First-principles data

When the gas-phase dissociative ionization e⁻ + Rh(OMe)3 → Rh(OMe)2 + OCH3⁺ (rearranged) + 2 e⁻ is calculated with r2SCAN-D4//ωB97X-D3(BJ) (remark: not checked against measurements), the thermochemical threshold energy at 0 K is 9.81 eV.
When the gas-phase ion-pair formation e⁻ + GeMe2(iPr) → GeMe2⁻ + iPr⁺ + e⁻ is calculated with B2GP-PLYP-D3(BJ)//ωB97X-D3(BJ) (remark: not checked against measurements), the thermochemical threshold energy at 0 K is 8.63 eV.
When dissociative ionization of gas-phase HfHF by electron impact to give HfF⁺ + H + 2e⁻ is calculated with r2SCAN-D4//ωB97X-D3(BJ) (remark: not checked against measurements), the thermochemical threshold energy at 0 K is 9.83 eV.
We ran B2GP-PLYP-D3(BJ)//ωB97X-D3(BJ) on the gas-phase electron-impact dissociative ionization Hf(SiH3)4 + e⁻ → Hf(SiH3)3⁺ (rearranged) + SiH3 + 2e⁻ (remark: not checked against measurements) and found that its thermochemical threshold energy at 0 K is 9.20 eV.
We ran r2SCAN-D4//ωB97X-D3(BJ) on the polar dissociation of an isolated CoHCl molecule to CoH⁺ and Cl⁻ by electron impact (remark: not checked against measurements) and found that its thermochemical threshold energy at 0 K is 8.58 eV.
When the gas-phase dissociative ionization e⁻ + AsH2(SiH3) → AsH2⁺ + SiH3 + 2 e⁻ is calculated with B2GP-PLYP-D3(BJ)//ωB97X-D3(BJ) (remark: not checked against measurements), the thermochemical threshold energy at 0 K is 12.07 eV.
We ran PBE0-D3(BJ)//ωB97X-D3(BJ) on the gas-phase dissociative ionization e⁻ + CoMe(CO)2 → CoMe(CO) + CO⁺ + 2 e⁻ (remark: not checked against measurements) and found that its thermochemical threshold energy at 0 K is 14.93 eV.
We ran PBE0-D3(BJ)//ωB97X-D3(BJ) on the process MoF5Cl(g) + e⁻ → MoF4Cl(g) + F⁺(g) + 2e⁻ (remark: not checked against measurements) and found that its thermochemical threshold energy at 0 K is 20.73 eV.
When dissociative electron attachment to gas-phase HfO(OH)2 yielding Hf(OH)2⁻ + O is calculated with B2GP-PLYP-D3(BJ)//ωB97X-D3(BJ) (remark: not checked against measurements), the thermochemical threshold energy at 0 K is 6.80 eV.
When the gas-phase dissociative electron attachment e⁻ + SnMe(OMe) → Sn(OMe)⁻ + CH3 is calculated with B2GP-PLYP-D3(BJ)//ωB97X-D3(BJ) (remark: not checked against measurements), the thermochemical threshold energy at 0 K is 1.56 eV.
When the gas-phase dissociative ionization e⁻ + benzotriazole → C6H4N3⁺ (SMILES c1ccc2c(c1)[N]N=N2) + H + 2 e⁻ is calculated with CCSD(T)//ωB97X-D3(BJ) (remark: a ground state's spin is unsure), the thermochemical threshold energy at 0 K is 13.41 eV.
We ran ωB97M-V//ωB97X-D3(BJ) on electron ionization of gaseous SnH2(AsH3) with neutral loss of SnH2 to leave AsH3⁺ and 2 free electrons (remark: not checked against measurements) and found that its thermochemical threshold energy at 0 K is 10.17 eV.
When the gas-phase ion-pair formation e⁻ + SnMe(NH2)3 → SnMe(NH2)2⁺ + NH2⁻ + e⁻ is calculated with PBE0-D3(BJ)//ωB97X-D3(BJ) (remark: not checked against measurements), the thermochemical threshold energy at 0 K is 8.79 eV.
We ran r2SCAN-D4//ωB97X-D3(BJ) on the gas-phase dissociative ionization e⁻ + La(vinyl)Cl2 → La(vinyl)Cl + Cl⁺ + 2 e⁻ (remark: not checked against measurements) and found that its thermochemical threshold energy at 0 K is 18.35 eV.
We ran r2SCAN-D4//ωB97X-D3(BJ) on the gas-phase dissociative electron attachment e⁻ + PMe2 → PMe⁻ + CH3 (remark: not checked against measurements) and found that its thermochemical threshold energy at 0 K is 2.17 eV.
When the gas-phase dissociative ionization e⁻ + Ga(EtCp)Me → GaMe⁺ + EtCp + 2 e⁻ is calculated with r2SCAN-D4//ωB97X-D3(BJ) (remark: not checked against measurements), the thermochemical threshold energy at 0 K is 9.01 eV.